DFT results

Q: What does DFT-r2SCAN give for chlorine at the Σ27 (115)[1-10] symmetric tilt boundary in face-centered cubic copper (solute on the Cu site 0.7 Å away from the interface plane, boundary area of 1.00 nm² per solute atom) (remark: this method missed its lab check)?
A: The E$_{seg}$ relative to a substitutional site in bulk Cu (negative if bound) is -0.30 eV.

Task: estimate the DFT-HSE06 result for interstitial oxygen near the interfaces of a HfO$_2$/SiO$_2$ bilayer dielectric on Si(001) (0.8 Å into the Si from interface 1, the upper (001) face of Si against SiO2, bonded to 2 Si at charge 0) (remark: one site in one model; shallow levels aren't counted).
Answer: equilibrium charge state for any Fermi level position in the Si gap 0.00 e

Q: What does transition-state theory on r2SCAN+rVV10 give for HfCl4 adsorbed on amorphous HfO$_2$ with no terminating surface groups (1.19 nm² supercell, gas pressure 10 Pa) (remark: one patch of a glass that a learned potential made; the adsorbed molecule has a nearly broken bond)?
A: The common logarithm of the fraction of sites occupied by the intact molecule at equilibrium at 250 °C, disregarding reactions is 0.0.

Q: What does r2SCAN on r2SCAN+rVV10 geometries give for a surface Ni atom (bonded to 4 Si, and to Cl of the adsorbate; 0.2 Å above the adsorbate-free surface's top heavy atom) beside reacted SiH2Cl2 (split into ClH2Si (on Ni and Si) and Cl (on Si)) on pristine NiSi(010) in the Pnma setting with b as the smallest lattice parameter (surface coverage 0.89 nm⁻²) (remark: the thin slab distorts; the surface is metastable, as it has a lower form; other products may be lower)?
A: The net Bader charge of the nickel atom in the ground state is -0.37 e and the QTAIM charge of Ni in the presence of the core hole, including the hole's charge is 0.01 e.

Q: What does r2SCAN+rVV10 give for the reaction Si-H + H2S → Si-SH + H2 of one molecule with one Si-H bond in hydrogenated amorphous silicon nitride (SiN:H) with 20% H (modelled as Si44N62H26) (at one 1.48 Å bond picked for a low transition state, with the attacked Si bonded to 1 H and 3 N, and the leaving H to 1 Si, with the molecule beside it, before it reacts) (remark: the glass is a bond-switching model)?
A: The net charge on the attacked Si by Bader partitioning is 2.99 e, the partial charge (Bader) on the leaving H is -0.68 e, the net Bader charge on the reacting molecule's S is -0.09 e and the q$_{Bader}$(transferred H) is 0.01 e.

Task: estimate the DD-PBE0 on HSE06 geometries result for a H–F defect pair (H$_{\mathrm{i}}$–F$_{\mathrm{O}}$) in corundum (Al$_2$O$_3$) (q = -1, S = 1/2, approximately C1 symmetry) (remark: this charge is never the stable one).
Answer: total aluminum spin population 0.52 electrons, total fluorine spin population 0.07 electrons, total hydrogen spin population 0.14 electrons and total oxygen spin population 0.26 electrons

Q: What does r2SCAN+rVV10 give for ZrO$_2$ in the polar orthorhombic Pca2₁ phase with Y on 6.25% of the cation sublattice, layered by filling adjacent cation planes ⊥ b in turn, and charge-compensating vacancies on 1.56% of O sites (σ = 0, Zr$_{30}$Y$_2$O$_{63}$ simulation cell, monodomain, direction 1 = longest axis, direction 3 = +P defined from the fluorite structure) (remark: not checked against measurements)?
A: The piezoelectric coefficient e$_{33}$ is -1.72 C m⁻², the piezoelectric coefficient e$_{31}$ is -1.45 C m⁻², the piezoelectric coefficient e$_{32}$ is -1.94 C m⁻², the piezoelectric coefficient e$_{15}$ is -0.21 C m⁻² and the piezoelectric coefficient e$_{24}$ is 0.71 C m⁻².

Task: estimate the r2SCAN+rVV10 result for a surface W atom (bonded to 10 W, and to Si of the adsorbate; 0.1 Å above the adsorbate-free surface's top heavy atom) beside reacted SiH2I2 (split into SiH2 (on W) and 2 × I (on W)) on clean W(110) surface (surface coverage 0.88 nm⁻²) (remark: other products may be lower).
Answer: shortest W–W bond 2.72 Å, longest W–W bond 3.19 Å and interatomic distance of the W-Si bond (substrate to adsorbate) 2.67 Å

Q: What does PBE0-D3(BJ)//ωB97X-D3(BJ) give for vapor-phase HCHO addition to MoO$_2$Br$_2$ producing Mo(HCOO)(OH)Br$_2$ (remark: not checked against measurements)?
A: The relative enthalpy ΔH of the singlet TS in step 2 of 2 at 298 K (separated reactants as zero) is 179.8 kJ/mol.

Task: estimate the binary-encounter-Bethe (BEB) theory on Hartree-Fock orbitals with an ωB97M-V threshold result for gaseous TiI2 (name: titanium diiodide) (remark: not checked against measurements; Hartree-Fock's electronic state may differ from DFT's).
Answer: peak value of the total electron ionisation cross-section Q$_{ion}$ 15.8 Å² and position of the maximum in the electron ionisation cross-section 50 eV

Task: estimate the r2SCAN with HSE06 band edges result for interstitial Cl in wurtzite InN (P63mc) (with chemical potentials relative to the elements of -1.95 eV for Cl) (remark: an unsure finite-size correction; a lower state may be missing; not checked against measurements).
Answer: E$_{form}$ at the VBM (q = +1) 3.90 eV and ΔH$_f$ (E$_F$ = E$_{VBM}$ + E$_g$/2) 4.24 eV

Task: estimate the RPBE-D3//r2SCAN+rVV10 result for aniline adsorbed on amorphous SiO2 with 4.1 F per nm² (non-dissociative adsorption, θ = 0.69 nm⁻²) (remark: not checked against measurements; one small patch, and a learned potential made the glass; the surface is metastable, as it has a lower form).
Answer: adsorption energy E$_{ads}$ (negative = exothermic) -0.61 eV

Task: estimate the DFT-r2SCAN result for a B interstitial defect (B$_{\mathrm{i}}$) in Si (defect charge of +1).
Answer: on-site IFC of B (softest axis) 6.5 eV/Å², B self-force constant in the principal direction of intermediate stiffness 6.5 eV/Å² and largest eigenvalue of the on-site force-constant matrix of B 18.3 eV/Å²

Q: What does r2SCAN+rVV10 give for one Hf atom on free-standing monolayer 1H-WS2 with a vacancy of one W and all its six S neighbours (where it lands)?
A: The Hf Bader charge is 1.37 e, the local magnetic moment on the Hf atom from Hirshfeld partitioning is 0.05 μ_B, the net magnetic moment (spin) is 2 μ_B and the r$_{min}$(Hf–W) is 3.07 Å.

Task: estimate the r2SCAN + defect scattering theory result for Mo5Si3 (I4/mcm) (remark: not checked against measurements; this defect holds the excess only below a site fraction of about 9e-07 at 400 °C).
Answer: residual resistivity per atomic per cent of excess Si, compensated by vacant 4b Mo sites, infinite-dilution limit 113 μΩ-cm

Task: estimate the DFT-r2SCAN result for interstitial hydrogen in amorphous indium gallium oxide (In:Ga = 1:1) (averaged over O sites with 2 In + 1 Ga neighbours) (remark: a learned potential made the glass; not checked against measurements).
Answer: ΔE relative to the O-site average, q = +1 -0.18 eV

Task: estimate the B2GP-PLYP-D3(BJ)//ωB97X-D3(BJ) result for gaseous AsBr2⁻ (singlet, anion of: arsenic dibromide) (remark: a ground state's spin is unsure).
Answer: singlet–triplet splitting ΔE$_{ST}$ (triplet minus singlet, no ZPE) 0.01 eV

Task: estimate the HSE06 on r2SCAN geometries result for a Zn atom (bonded to 4 O; 3.59 Å from the defect) at an O vacancy holding one H (charge +1; as H on metal; the missing O was bonded to 1 In, 1 Ga and 1 Zn; nearest metals Ga at 1.8 Å, In at 2.0 Å, Zn at 2.8 Å, In at 3.4 Å and Zn at 3.7 Å) in a-In–Ga–Zn–O with cation ratio In:Ga:Zn = 5:1:6 (remark: such values missed their lab check; a learned potential made the glass; the sign means little, as η is near 1).
Answer: ⁶⁷Zn NQCC (C_Q) 18.7 MHz

Task: estimate the harmonic transition-state theory on rev-vdW-DF2 result for the reaction AlH(N(CH3)2)* → AlH* + N(CH3)2* on Al-terminated Al3Ta(110) (remark: this method missed its lab check on barriers).
Answer: log10 of the forward rate constant in s⁻¹ at 200 °C 2.7, log10 of the forward rate constant in s⁻¹ at 300 °C 4.5, log10 of the forward rate constant in s⁻¹ at 400 °C 5.7 and common logarithm of the rate constant of the back reaction in s⁻¹ per site, at 300 °C and unit coverages 8.9

Q: What does r2SCAN+rVV10 give for wurtzite AlN with In on 8.33% of the cation sites ((0001) film at 0% biaxial strain, one quasi-random Al44In4N48 cell, uniform polarization reversal through the layered hexagonal structure)?
A: The saddle-point volume per cation site is 19.29 Å3, the transition-state c/a ratio is 1.441 and the calculated band gap (at the transition state) is 3.5 eV.

Task: estimate the r2SCAN+rVV10 result for cation-deficient wurtzite AlN with 2.08% of cation sites vacant to compensate Zr on 6.25% of cation sites ((0001) film, +3% epitaxial strain, one Al$_{44}$Zr$_3$N$_{48}$ SQS supercell, single-domain state).
Answer: clamped-ion piezoelectric coefficient e33 -0.24 C m⁻², internal-strain part of the piezoelectric stress constant e33 3.00 C m⁻² and clamped-ion elastic stiffness constant c33 390 GPa

Q: What does r2SCAN with semicore states give for an O atom (bonded to 2 In and 2 Zn at 1.91 to 2.25 Å) in a-In–Ga–Zn–O with cation ratio In:Ga:Zn = 5:1:3 (quenched, defect-free, sample ID 4) (remark: such values missed their lab check; a learned potential made the glass)?
A: The ¹⁷O quadrupolar coupling constant C_Q is -2.36 MHz.

Task: estimate the r2SCAN+rVV10//rev-vdW-DF2 result for the reaction of the adsorbed tetramethylethylenediamine complex Ni(tmeda)Cl$_2$ with adsorbed AlH$_2$ to yield the adsorbates Ni(tmeda)Cl and AlH$_2$Cl on NiAl(110) terminated by aluminum and nickel (tmeda: tetramethylethylenediamine) (remark: the same calculation in rev-vdW-DF2 missed its lab check; the saddle is only one stage's, and another may be higher; DFT didn't follow the whole path).
Answer: barrier height from the separately adsorbed reactants 0.29 eV

Q: What does HSE06 on r2SCAN geometries give for an O atom (bonded to 1 In and 3 Zn; 2.68 Å from the defect) at an O vacancy (charge +2; the missing O was bonded to 1 In and 3 Zn; nearest metals Zn at 2.0 Å, In at 2.2 Å, Zn at 2.4 Å, Zn at 2.7 Å and Zn at 3.3 Å) in InGaZnO$_4$ with an amorphous structure (remark: such values missed their lab check; a learned potential made the glass; includes a lasting rearrangement of the glass)?
A: The ¹⁷O quadrupolar coupling constant C_Q is 3.06 MHz.